Calculated properties

When a K-for-Si substitution in beta-SiC (q = +1, spin state 2S = 2) is calculated with PBEsol (partly with r²SCAN force constants) + T-matrix (remark: not checked against measurements; the defect's scattering is probably a little low; a charged defect's resonance can depend on the cell's size; leaves out scattering by the defect's spin or reorientation), the lowest resonant phonon-scattering frequency (sharp or broad, from the scattering phase shifts) is 3.2 THz.